B–Mo pair (neutral atoms, isolated), lowest state found, referenced to the free atoms by scalar-relativistic PBE0 (remark: not checked against measurements) → E_int at R = 0.125 Å 9729.1 eV, E_int at R = 0.15 Å 7027.9 eV, E_int at R = 0.2 Å 4113.2 eV, E_int at R = 0.25 Å 2669.0 eV, E_int at R = 0.3 Å 1793.9 eV, E_int at R = 0.35 Å 1229.6 eV
a-InGaZnO (In:Ga:Zn = 1:2:1), In atom (neighbours O at 2.06, 2.10, 2.11, 2.25 and 2.25 Å; nearest metal Zn at 3.14 Å), undefected host, quenched structure no. 3 by LAK ΔSCF on r2SCAN geometries (remark: not checked against measurements; a learned potential made the glass) → ΔEB(In 3d) with respect to the pristine-film In average 0.01 eV
hcp Co, Sn at a substitutional site by PBEsol → local moment of the impurity atom -0.1 μ_B, defect-induced change in total magnetic moment -3.8 μ_B
amorphous SiO2 with 4.1 OH per nm², reaction [C4H6O2]H* + RuO4 → [C4H6O2]ORuO2(OH)* at a full inhibitor layer of butanoic acid (bound by nPrCOOH + OH* → C4H7O2* + H2O; 3.4 per nm²), 1.45 nm² cell, gas at 10 Pa by transition-state theory on r2SCAN+rVV10 (remark: not checked against measurements; one patch of a glass that a learned potential made; the slab has a lower form; with estimated vibrations) → log10 of net reaction events per site per second at 150 °C, disregarding competing reactions -5.1, log10 of net reaction events per site per second at 250 °C, disregarding competing reactions -3.9, log10 of net reaction events per site per second at 350 °C, disregarding competing reactions -3.1
non-polar Pbcn phase of HfO₂ with 6.25% of the cations replaced by Al and 6.25% by Ta, relaxed lattice parameters and positions (zero stress), one Hf₂₈Al₂Ta₂O₆₄ SQS, no configurational averaging by r2SCAN+rVV10 → mean Al charge state from Bader partitioning, positive for electron loss 2.60 e, mean Hf charge state from Bader partitioning, positive for electron loss 2.74 e, mean Ta charge state from Bader partitioning, positive for electron loss 3.05 e, mean O charge state from Bader partitioning, positive for electron loss -1.37 e
MeOH adsorbed on amorphous InGaZnO4 with 6.9 OH per nm², coverage 0.86 per nm², intact by r2SCAN+rVV10 (remark: one small patch, and a learned potential made the glass; the surface is metastable, as it has a lower form; at best metastable, as a reacted form is lower in r2SCAN+rVV10) → shortest O-Ga bond length between adsorbate and surface 2.14 Å, closest H···O hydrogen-bonding contact from adsorbate O-H to the acceptor O 1.63 Å, largest change in O–H bond distance upon adsorption 0.035 Å, largest change in C–O bond distance upon adsorption 0.011 Å, largest change in C–H bond distance upon adsorption -0.004 Å
gaseous FeO(OH)2, name: dihydroxooxoiron by ωB97M-V without VV10//ωB97X-D3(BJ) (remark: not checked against measurements) → isotropic static electronic polarizability 6.70 Å3
oxygen vacancy with incorporated nitrogen near the interface between amorphous Al₂O₃ and the amorphous InGaZnO₄ beneath it, 2.0 angstroms inside the Al₂O₃ (amorphous) from interface 2 by r2SCAN (remark: one site in one model; one charge is only metastable; the glass itself may hold the carrier; the same calculation in HSE06 missed its lab check) → ε(0/-1) − E_VBM, a-InGaZnO₄ 1.84 eV
gas-phase reaction Zn(iPr)2 + HF → Zn(iPr)F + C3H8 by PBE0-D3(BJ) → absolute value of the TS imaginary frequency 1002 1/cm, length of the F-H bond being cleaved at the first-order saddle point 1.162 Å, length of the Zn-C bond being cleaved at the first-order saddle point 2.139 Å, C···H separation in the TS structure for the nascent bond 1.437 Å, Zn···F separation in the TS structure for the nascent bond 2.105 Å
gaseous MgCpH⁺, doublet, cation of: (cyclopentadienyl)hydridomagnesium by ωB97X-D3(BJ) → shortest Mg–C bond length (central atom to ligand) 2.470 Å, largest Mg–C separation between centre and ligand 2.502 Å, centre-to-ligand Mg–H distance 1.659 Å, θ(Cp-Mg-H) 179 degrees
Cu_2 cluster supported on bare rutile TiO₂(110), lowest-energy 3D or upright configuration by r2SCAN+rVV10 (remark: the heaped form may be barely stable, or a saddle; depends on the slab's thickness) → min. d(Cu–Cu), intracluster 2.20 Å, minimum distance to surface O atoms 1.98 Å, net Bader charge of the cluster 0.39 e, Hirshfeld-partitioned net spin moment on the supported cluster 0.3 μ_B, E_adh (vs. isolated cluster at its as-adsorbed geometry, positive if bound) 1.48 eV
bare (010) surface of NiSi (space group Pnma, b < a and b < c), O atom (in OH; bonded to H, and to Si of the surface) of reacted CF3COOH (split into OH (on Si) and C2F3O (on Ni and Si)), adsorption density 0.89 nm⁻² by PBEsol ΔSCF on r2SCAN+rVV10 geometries (remark: not checked against measurements; the thin slab distorts; the surface is metastable, as it has a lower form; other products may be lower) → O 1s BE shift (adsorbate-free surface WF added, ref. O bound to H and C in CF₃COOH gas) -5.27 eV
reaction Al(C₂H₅)₂F(a) → Al(C₂H₅)₂(a) + F(a) on Al-terminated γ-TiAl(110) by r2SCAN+rVV10//rev-vdW-DF2 (remark: the same calculation in rev-vdW-DF2 missed its lab check; the slab's lower magnetic state isn't used; a reactant or product has no intact minimum) → transition-state energy relative to the adsorbed reactant 0.60 eV, TS energy vs. gas-phase reactant -1.26 eV
tetragonal (P42/nmc) Hf0.5Zr0.5O2 with Ba on 3.12% of the cation sites and compensating vacancies on 1.56% of the O sites, clamped to the polar phase's (111) plane at +2% biaxial strain, in its own lowest orientation, one quasi-random Zr16Hf15BaO63 cell by LDA (remark: not checked against measurements; the tetragonal cell is distorted, and is tetragonal only on average) → minimum pseudocubic lattice parameter 5.091 Å, bpc (apc ≤ bpc ≤ cpc) 5.104 Å, longest pseudocubic axis 5.126 Å
reaction Al(CH3CH(CH2)CH3)2(EtCp)* → Al(CH3CH(CH2)CH3)2* + (EtCp)* on Al-terminated RuAl(100) by RPBE//rev-vdW-DF2 (remark: this method puts whole depositions too far uphill) → surface reaction energy ΔE, each adsorbate in its own cell -0.21 eV
the reaction Ru(dmbd)(CO)3(g) + 6 (CH3)2NNH2(g) → Ru(s) + 6 CH3NCH2(g) + 6 HCN(g) + 3 CO(g) + 11 H2(g), dmbd: 2,3-dimethylbutadiene by optB88-vdW//rev-vdW-DF2 (remark: this method missed its lab check, putting depositions too far uphill) → electronic energy of reaction 13.64 eV, Gibbs free energy of reaction at 200 °C and 1 bar partial pressure of each gas -2.67 eV, Gibbs free energy of reaction at 300 °C and 1 bar partial pressure of each gas -5.39 eV, Gibbs free energy of reaction at 400 °C and 1 bar partial pressure of each gas -8.13 eV
bare Cu(111) surface, ordered monolayer of the thiol C10H5F17S (R-SH → RS* + ½ H2, R = 1H,1H,2H,2H-perfluorodecyl), packing density 3.64 molecules/nm², 2 per supercell by rev-vdW-DF2 (remark: this kind of calculation missed its lab check; without the metal adatoms that real thiolates bind; such tilts were far too large) → average angle between the molecular tails and the surface normal 25 degrees
Rh₂Si(100) (space group Pnma, No. 62), outer planes as cut: Si/Si/Rh/Rh at depths of 0.0/0.3/0.7/1.4 Å, axes: 5.5 × 3.9 × 7.4 Å by rev-vdW-DF2 (remark: not checked against measurements) → surface energy per unit area (at mid-range chemical potentials) 2.2 J/m2, surface energy per unit area (Si-poor limit) 2.5 J/m2, surface energy per unit area (Si-rich limit) 2.0 J/m2
gas-phase dissociation Te(iPr)Cl⁻ → TeCl + iPr⁻ by ωB97M-V//ωB97X-D3(BJ) (remark: not checked against measurements) → dissociation energy at 0 K 3.88 eV
H-covered Ge(001)-2×1 doped with a single B atom at the first atom's dimer-partner site, reaction H* + H* → H2(g) (recombinative desorption) at neighbouring atoms of two dimers in one row (Ge-H and Ge-H), B site unoccupied by H, 2.56 nm² periodic cell by HSE06-D3(BJ)//r2SCAN+rVV10 (remark: r2SCAN+rVV10 missed its lab check on barriers) → forward activation energy 1.71 eV, reverse barrier from the adsorbed products 0.22 eV
Pd₂Si (space group P6̄2m, No. 189), random distribution of palladium vacancies, Pd-site fraction 18%, overall site fraction 12.2/100 by r2SCAN on PBEsol geometries (remark: a cell changed shape, which a film might not allow) → approx. Si share of PDOS(EF) 19 %, approx. Pd share of PDOS(EF) 81 %
electron-attachment-induced NCO loss from gas-phase SnH₃(NCO) giving SnH₃⁻ by CCSD(T)//ωB97X-D3(BJ) (remark: not checked against measurements) → thermochemical threshold at 0 K 2.05 eV
rupture of the Si–N linkage of Si(NH₂)₃–NHSiH₃ (a molecular model of silicon nitride) by HF and H₃O⁺ acting together in water, 3 additional explicit water molecules, 1 M preassociated etchant, associative pathway by DLPNO-CCSD(T)/CBS//B3LYP-D4 plus ωB97M-V/SMD solvation (remark: this method missed its lab check; probably overstates the barrier, as another protonated group would leave first; another path, with a much lower barrier, may be taken instead; ωB97M-V's Si-N barriers are far below those from measured etch rates) → maximum Gibbs energy rise from the reactants or any minimum to a later transition state at 25 °C 59.1 kJ/mol, log10 of the reaction rate per bond in 1/s from the Eyring equation at 25 °C with the preassociated etchant complex at 1 M 2.4
gas-phase ion-pair formation e⁻ + TiMeCl3 → TiCl3⁻ + CH3⁺ + e⁻ by PBE0-D3(BJ)//ωB97X-D3(BJ) (remark: not checked against measurements) → thermochemical threshold at 0 K 10.12 eV